When a (010)-oriented surface of Cu3Sn (space group Cmcm) (Sn termination above Cu, 2 Cu, 2 Cu, Cu, Sn, Sn and Cu) is calculated with r²SCAN, the work function φ is 4.58 eV.
We ran r²SCAN on a (10-11)-oriented surface of Sc7P3 (space group P63mc) (P termination above 2 Sc) and found that its work function φ is 3.32 eV.
When a (130)-oriented surface of Ti4SiN2 (space group Cmcm) (Si termination above Ti) is calculated with r²SCAN, the work function φ is 3.83 eV.
We ran r²SCAN on a (110)-oriented surface of Ti2Ni (space group Fd-3m) (Ti2Ni0.5 (out of Ti2Ni) termination above Ti) and found that its work function φ is 3.80 eV.
When a (111)-oriented surface of Ba7Al4Ge9 (space group Fmm2) (2 Ba termination above Ge) is calculated with r²SCAN, the work function φ is 2.11 eV.
When a (0001)-oriented surface of Y2Zr3Zn2 (space group R3m) (Zn termination above Y) is calculated with r²SCAN, the work function φ is 3.74 eV.
When a (101)-oriented surface of La2Au (space group Pnma) (La termination above Au) is calculated with r²SCAN, the work function φ is 2.85 eV.
We ran r²SCAN on a (100)-oriented surface of NbCrP (space group Pnma) (P termination above Cr) and found that its work function φ is 4.56 eV.
We ran r²SCAN on a (100)-oriented surface of Heusler Rh2MnGe (MnGe termination above 2 Rh) and found that its work function φ is 3.86 eV.
We ran r²SCAN on a (201)-oriented surface of antiperovskite SrPt3P (P termination above Pt) and found that its work function φ is 4.17 eV.
We ran r²SCAN on a (110)-oriented surface of ScTi2N (space group Cmmm) (Sc termination above Ti) and found that its work function φ is 3.36 eV.
When a (101)-oriented surface of UTeSe (space group Pnma) (Te termination above U) is calculated with r²SCAN+rVV10, the work function φ is 5.00 eV.
When a (10-11)-oriented surface of TiP (space group P63/mmc) (P termination above Ti and P) is calculated with r²SCAN, the work function φ is 4.43 eV.
When a (100)-oriented surface of ZrHg3 (space group Pm-3m) (half a plane of Hg termination above ZrHg) is calculated with r²SCAN, the work function φ is 4.19 eV.
We ran r²SCAN on a (001)-oriented surface of Mn5B6 (space group Cmmm) (Mn2B4 termination above Mn3B2) and found that its work function φ is 4.61 eV.
When the (0001) surface of Co3Sn2S2 (space group R-3m) (ending in S over Co3Sn) is calculated with r²SCAN, the work function φ is 5.35 eV.